DFT results

Compound & Symmetry & Theory & Remark & Result \\
\hline
FeCoNi$_{6}$ intermetallic & P4/mmm & WC & - & total magnetic moment per atom 1.04 μ_B/atom \\
InCuO & R-3m & optB86b-vdW+U & doubtful: the average over energy may be far from the value at the Fermi level itself, and can even change the other way & D(E) averaged from about 0.4 eV below to about 0.4 eV above E$_{F}$ 0.170 states/eV per atom \\